{"compound": "IrHo", "space_group": "Pm-3m", "method": "vdW-DF3-opt2", "lattice constant a [Å]": 3.380, "expt.": "a = 3.383 Å (CsCl type)"}